Within HSE06+D3(BJ), NbTeS4 [C2/m] (remark: doubtful: the cell and its end members may not have kept one structure) is found to have an enthalpy of mixing ΔH_mix from the C2 end members TeS2 and NbS2 of 106.7 meV atom⁻¹.